DFT results

Formula, Space group, Method, Remark, Result
Ti7Mo6, R-3m, EAM (force field), -, volume 17.8 A^3/atom
InAl4N2As3, R3m, SevenNet-0 (machine-learned potential), -, heat of formation -0.36 eV/atom
Ta5W4Mo, P4/mmm, HSE06, -, incompressibility 259 GPa
TiNbMo6, P4/mmm, WC, -, density of states within about 0.2 eV of the Fermi energy 0.618 states/eV per atom
C13H10P4O5, C2, PBEsol+D3(BJ), doubtful: it includes the strain energy of another functional's geometry, heat of formation -0.25 eV/atom
AgIn2Cl7, R-3m, SevenNet-0 (machine-learned potential), -, heat of formation -0.81 eV/atom
AlAsSe, P21/m, M11-L, -, directionally averaged hole effective mass (harmonic mean) 0.988 m₀
Li4Ta3NbO12, Im-3m, HSE06, -, calculated minimum direct band gap 3.558 eV